{"formula": "ZrTiTa12W2", "sg": "Fm-3", "xc": "EAM (force field)", "volume per atom [Å³ per atom]": 18.6}
{"formula": "Ge4SSeTe2", "sg": "Cmmm", "xc": "DFT (PBEsol)", "E_f [eV per atom]": -0.12}
{"formula": "PbSn2S3", "sg": "P-3m1", "case": "-2.25% uniaxial deformation along [1-100]", "xc": "DFT (r2SCAN)", "mean transverse normal strain [%]": 0.701}
{"formula": "UCo5Si3", "sg": "P4/mmm", "xc": "DFT (PBEsol)", "remark": "without LO-TO splitting", "top zone-centre optical mode [1/cm]": 435}
{"formula": "VAu2", "sg": "C2/m", "xc": "DFT (PBEsol)", "D(E) averaged from about 0.4 eV below to about 0.4 eV above E_F [states/eV per atom]": 0.853}
{"formula": "CdZn7S5Se3", "sg": "P3m1", "xc": "DFT (r2SCAN)", "electron effective mass m* [m_0]": 0.17}
{"formula": "Mg2ZrVN4", "sg": "P2/m", "xc": "SevenNet-0 (machine-learned potential)", "lowest zone-center optical phonon frequency (negative if imaginary) [1/cm]": -158.2}
{"formula": "FePt2Mn6", "sg": "C2/m", "case": "in the FePt2Ni6 lattice", "xc": "hybrid DFT (HSE06)", "net magnetization [μ_B/atom]": 2.90}
{"formula": "CsRb2AsO4", "sg": "I-42m", "xc": "revTPSS", "calculated lowest direct bandgap [eV]": 3.656}
{"formula": "PbGe3C2", "sg": "P3m1", "case": "on the lattice of SnGe3C2", "xc": "DFT (PBEsol)", "calculated energy band gap [eV]": 0.00}
{"formula": "SnGa4O7", "sg": "Pc", "xc": "DFT (PBEsol)", "electron effective mass m* [m_0]": 0.65}
{"formula": "C24H18N6", "sg": "P-1", "xc": "DFT (LDA)", "calculated energy band gap [eV]": 0.17}